Calculated properties

A Ga atom (bonded to 4 O; 3.61 Å from the defect) at an O vacancy (charge 0; the missing O was bonded to 3 In and 1 Ga; nearest metals Ga at 1.8 Å, In at 2.0 Å, In at 2.3 Å, In at 2.6 Å and Ga at 3.6 Å) in InGaZnO4 in the amorphous state was studied in HSE06 on r2SCAN geometries (remark: such values missed their lab check; a learned potential made the glass; it may ionize in a larger cell), where its C_Q (e²qQ/h) of ⁷¹Ga equals 12.6 MHz.
Within LAK on r2SCAN geometries, a Ga atom (bonded to 4 O; 3.59 Å from the defect) at an O vacancy holding one H (charge -1; as H on metal; the missing O was bonded to 1 In and 2 Zn; nearest metals Zn at 1.9 Å, Zn at 2.3 Å, Zn at 2.9 Å, In at 2.9 Å and Zn at 3.3 Å) in amorphous indium gallium zinc oxide with an atomic ratio of In:Ga:Zn = 1:1:2 (remark: such values missed their lab check; a learned potential made the glass; it may ionize in a larger cell; metals trap two of the electrons, and in HSE06 such forms are almost never as stable as charge +1; includes a lasting rearrangement of the glass) is found to have a C_Q (e²qQ/h) of ⁷¹Ga of -12.1 MHz.
A Ga atom (bonded to 5 O at 1.82 to 2.13 Å) in amorphous indium gallium oxide with an atomic In:Ga ratio of 1:1 (melt-quench model no. 1, without defects) was studied in LAK on r2SCAN geometries (remark: such values missed their lab check; a learned potential made the glass), where its C_Q (e²qQ/h) of ⁷¹Ga equals 17.3 MHz.
Within r2SCAN, a Ga atom (bonded to 4 O; 3.01 Å from the defect) at interstitial H (charge +1; as a hydroxyl; nearest metals Ga at 2.5 Å, Ga at 2.6 Å, Ga at 2.9 Å, Ga at 3.0 Å and Ga at 3.3 Å) in Ga2O3 in the amorphous state (remark: such values missed their lab check; a learned potential made the glass) is found to have a C_Q (e²qQ/h) of ⁷¹Ga of 10.8 MHz and an electric field gradient asymmetry parameter of 0.61.
A Ga atom (bonded to 4 O at 1.82 to 1.89 Å) in amorphous indium gallium zinc oxide with an atomic ratio of In:Ga:Zn = 2:1:1 (melt-quench model no. 4, without defects) was studied in LAK on r2SCAN geometries (remark: such values missed their lab check; a learned potential made the glass), where its C_Q (e²qQ/h) of ⁷¹Ga equals 8.6 MHz.
A Ga atom (bonded to 5 O at 1.85 to 2.08 Å) in amorphous indium gallium oxide with an atomic In:Ga ratio of 1:5 (melt-quench model no. 2, without defects) was studied in r2SCAN (remark: such values missed their lab check; a learned potential made the glass), where its C_Q (e²qQ/h) of ⁷¹Ga equals -12.4 MHz and its electric field gradient asymmetry parameter equals 0.51.
Within HSE06 on r2SCAN geometries, a Ga atom (bonded to 5 O; 3.22 Å from the defect) at an O vacancy holding one H (charge +1; as H on metal; the missing O was bonded to 3 Ga; nearest metals Ga at 1.7 Å, Ga at 2.0 Å, Ga at 2.7 Å, Zn at 3.2 Å and Zn at 3.2 Å) in amorphous gallium zinc oxide with an atomic Ga:Zn ratio of 1:1 (remark: such values missed their lab check; a learned potential made the glass) is found to have a C_Q (e²qQ/h) of ⁷¹Ga of -19.6 MHz.
A Ga atom (with a share of the trapped electrons; neighbours O at 1.94, 2.00 and 2.02 Å; nearest metal Zn at 2.40 Å; 3.71 Å from the defect) at interstitial H (charge -1; as a hydroxyl; nearest metals Ga at 2.4 Å, Ga at 2.6 Å, Ga at 2.6 Å, Ga at 2.8 Å and Zn at 2.8 Å) in amorphous gallium zinc oxide with an atomic Ga:Zn ratio of 5:1 was studied in LAK on r2SCAN geometries (remark: such values missed their lab check; a learned potential made the glass; it may ionize in a larger cell; metals trap two of the electrons, and in HSE06 such forms are almost never as stable as charge +1; includes a lasting rearrangement of the glass), where its C_Q (e²qQ/h) of ⁷¹Ga equals 38.5 MHz and its electric field gradient asymmetry parameter equals 0.26.
Within HSE06 on r2SCAN geometries, a Ga atom (neighbours O at 1.80, 1.85, 1.88 and 1.89 Å; nearest metal In at 2.96 Å; 2.99 Å from the defect) at an O vacancy (charge +2; the missing O was bonded to 2 In and 1 Ga; nearest metals In at 2.4 Å, In at 2.5 Å, Ga at 3.0 Å, In at 3.2 Å and Ga at 3.4 Å) in amorphous indium gallium oxide with an atomic In:Ga ratio of 3:1 (remark: such values missed their lab check; a learned potential made the glass) is found to have a C_Q (e²qQ/h) of ⁷¹Ga of 29.8 MHz and an electric field gradient asymmetry parameter of 0.49.
A Ga atom (neighbours O at 1.82, 1.87, 1.88 and 2.26 Å; H at 1.79 Å; nearest metal Zn at 2.90 Å; 1.76 Å from the defect) at an O vacancy holding one H (charge +1; as H on metal; the missing O was bonded to 3 Ga; nearest metals Ga at 1.8 Å, Ga at 2.0 Å, Ga at 2.3 Å, Zn at 3.2 Å and Ga at 3.3 Å) in amorphous Ga-Zn oxide (Ga:Zn = 2:1) was studied in LAK on r2SCAN geometries (remark: such values missed their lab check; a learned potential made the glass; the sign means little, as η is near 1), where its C_Q (e²qQ/h) of ⁷¹Ga equals -17.2 MHz and its electric field gradient asymmetry parameter equals 0.99.
Within LAK on r2SCAN geometries, a Ga atom (bonded to 4 O at 1.81 to 1.86 Å) in amorphous indium gallium zinc oxide with an atomic ratio of In:Ga:Zn = 2:2:1 (melt-quench model no. 8, without defects) (remark: such values missed their lab check; a learned potential made the glass) is found to have a C_Q (e²qQ/h) of ⁷¹Ga of 10.4 MHz.
Within HSE06 on r2SCAN geometries, a Ga atom (bonded to 4 O; 3.78 Å from the defect) at an O vacancy (charge +2; the missing O was bonded to 1 Ga and 2 Zn; nearest metals Zn at 1.9 Å, Ga at 2.4 Å, Zn at 2.5 Å, Ga at 2.8 Å and Zn at 3.6 Å) in amorphous indium gallium zinc oxide with an atomic ratio of In:Ga:Zn = 1:3:6 (remark: such values missed their lab check; a learned potential made the glass) is found to have a C_Q (e²qQ/h) of ⁷¹Ga of 17.1 MHz.